Calculated properties

Zr2IrPt3Si4 (P-4m2), 193Ir Mössbauer spectrum by DFT (r2SCAN) -> isomer shift at Ir nuclei with respect to a metallic Ir absorber -0.18 mm/s
Mg3Sn5 (P4/mmm) by DFT (r2SCAN) -> theoretical electronic band gap E_g with SOC included 0.00 eV
MgZrZn2 (P4/mmm) by DFT (r2SCAN) -> C_abs/V of a small sphere in water (400–700 nm) 18 μm²/μm³, C_abs/V of a small sphere in water (700–1350 nm) 6.1 μm²/μm³
PuNi3-type NdIr3, 193Ir Mössbauer spectrum by DFT (r2SCAN) -> mean IS (vs. metallic Ir) 0.92 mm/s